Task: estimate the r2SCAN+D3(BJ) result for monoclinic InSeS in Cm.
Answer: calculated E$_g$ 0.7 eV

Q: What does PET-OMAD-S (machine-learned potential) give for I substituting for Se (site 1 of 3) in MgZr4Se8 in C2/m (1 in 16)?
A: The substitution energy E$_{sub}$ is 0.7 eV.